r²SCAN predicts that iron nickel silicide (FeNiSi) (Cmcm) (remark: not the ground state; doubtful: it includes the strain energy of another functional's geometry) has an energy of mixing from Fe2Si and Ni2Si in the I4/mmm structure of -2.094 meV/atom.